Simulation summary

* amorphous In-Ga-Zn oxide (In:Ga:Zn = 1:4:1), O atom (bonded to 1 In, 1 Ga and 1 Zn; 3.35 Å from the defect) at interstitial H (charge -1; as a hydroxyl; nearest metals Ga at 2.4 Å, Ga at 2.4 Å, Ga at 2.5 Å, In at 2.6 Å and Ga at 2.8 Å): r²SCAN (remark: not checked against measurements; a learned potential made the glass; metals trap two of the electrons, and in HSE06 such forms are almost never as stable as charge +1; includes a lasting rearrangement of the glass; without the cell's charged background, about 0.2 eV higher per unit of positive charge; with the core hole its sign may differ) initial-state O 1s binding-energy shift (relative to its element's mean in the defect-free film) -0.57 eV, initial-state O 1s binding-energy shift (relative to the same atom without the defect) -0.16 eV
* amorphous In-Ga-Zn-O (In:Ga:Zn = 2:3:1), O atom (bonded to 2 Ga and 1 Zn; 2.89 Å from the defect) at an O vacancy (charge 0; the missing O was bonded to 2 In and 2 Ga; nearest metals Ga at 1.7 Å, In at 1.9 Å, Ga at 2.6 Å, In at 2.7 Å and Ga at 3.6 Å): r²SCAN (remark: not checked against measurements; a learned potential made the glass; with the core hole its sign may differ) initial-state O 1s binding-energy shift (relative to its element's mean in the defect-free film) -0.47 eV, initial-state O 1s binding-energy shift (relative to the same atom without the defect) -0.08 eV